DFT results

Q: What does r²SCAN0 give for scheelite-type BaWO4 in I41/a?
A: The calculated widest band gap in the vicinity of the Fermi level is 7.282 eV and the calculated gap between the highest occupied and lowest unoccupied levels is 7.282 eV.

Q: What does DFT-HSE06 give for Mn<sub>3</sub>Nb<sub>2</sub>Si in P6<sub>3</sub>/mmc?
A: The calculated electronic band gap is 0.00 eV.

Task: estimate the DFT-r2SCAN result for the (101) face of Ca<sub>4</sub>InSb in P4/mmm (17.2 Å film).
Answer: E<sub>vac</sub> − E<sub>VBM</sub> 2.43 eV

Task: estimate the PET-OMAD-S (machine-learned potential) result for Ta2RuN3 in P-62m.
Answer: lowest optical phonon frequency at Γ (imaginary shown as negative) 74.48 cm⁻¹

Q: What does r²SCAN+rVV10 give for the (100) face of CoIr<sub>2</sub>Mo in I4/mmm (7.6 Å film) (remark: doubtful: it includes the strain energy of another functional's geometry)?
A: The E<sub>surf</sub> is 3.62 J/m².

Task: estimate the DFT-r2SCAN result for Nb17FeS18 in R3m.
Answer: electronic DOS in a window of about ±0.4 eV centered on the Fermi energy 0.540 states/eV per atom

Q: What does vdW-DF-cx give for the (100) face of orthorhombic lanthanum yttrium oxide (9.1 Å film)?
A: The E<sub>vac</sub> − E<sub>VBM</sub> is 5.07 eV.

Q: What does r²SCAN+SOC give for the (100) face of BaFLaS<sub>2</sub> in P4/nmm (8.3 Å film)?
A: The E<sub>vac</sub> − E<sub>VBM</sub> is 5.24 eV.